First-principles data

compound, symmetry, functional, electronic density of states at the Fermi level N(EF) [per eV per atom]
LaIr2Al3, C2/m, r2SCAN, 0.47
MoRuRhPt, Pmmm, r2SCAN, 0.90
HoNi10Si2, P4/nmm, r2SCAN, 0.74
tetragonal AuCo2Hf3, "P4/mmm, #123", r2SCAN, 0.62
hexagonal Ga4In7, "P-6m2, #187", r2SCAN, 0.40
orthorhombic BRh2, "Pnma, #62", r2SCAN, 0.77
La2NiAu3Ga4, P-4m2, r2SCAN, 0.55
orthorhombic BaBiIn2, "Cmcm, #63", r2SCAN+rVV10, 0.39
orthorhombic AgLaSn2, "Cmcm, #63", r2SCAN, 0.40
Nb2Co3Ga2, R3m, r2SCAN, 0.23
orthorhombic AlB3Ir4, "Pmmm, #47", r2SCAN, 0.20
monoclinic AuPdSe4, "C2/m, #12", r2SCAN, 0.35
monoclinic La5Ru2, "C2/c, #15", r2SCAN, 0.95
monoclinic LaPdZn11, "C2/m, #12", r2SCAN, 0.32
orthorhombic Au2Ga7Y3, "Cmmm, #65", r2SCAN, 0.39
tetragonal B2La2N2RhRu, "P-4m2, #115", r2SCAN, 0.29
monoclinic Au3Sn2Ti4, "C2/m, #12", r2SCAN, 0.33
tetragonal FeIn3Ni12, "P4/mmm, #123", r2SCAN, 0.58
monoclinic Au2Ba8IrPd, "P2/m, #10", r2SCAN, 0.48
cubic TaTc, "Pm-3m, #221", r2SCAN, 0.21
tetragonal AuCaSiZn2, "I4mm, #107", r2SCAN, 0.28
trigonal ScY2Zn3, "P-3m1, #164", r2SCAN, 0.82
Sr2IrGa3, P63/mmc, r2SCAN, 0.43
monoclinic AsBa2Sb, "Cm, #8", r2SCAN+rVV10, 0.024
tetragonal Co4Sb2Y, "P4_2/mnm, #136", r2SCAN, 0.46
orthorhombic Au2Sr, "Imma, #74", r2SCAN, 0.28
orthorhombic Mg3Zr5, "Pmm2, #25", r2SCAN, 0.77
K3NpZr2S6, C2/m, r2SCAN, 0.19
monoclinic As4La5Te, "C2/m, #12", r2SCAN+rVV10, 0.25
Nb5Rh6Pd, Immm, r2SCAN, 0.89
tetragonal EuP2Pd2, "I4/mmm, #139", r2SCAN, 0.50
tetragonal AuCu6Pd, "P4/mmm, #123", r2SCAN, 0.24